r²SCAN run on PrRh2Si2 in I4/mmm, #139 finished: λ_dip (reflectance) = 480 nm, R_min at the reflectivity dip = 38 %
r²SCAN run on Y2AuS in Cmcm, #63 finished: λ_dip (reflectance) = 400 nm, R_min at the reflectivity dip = 20 %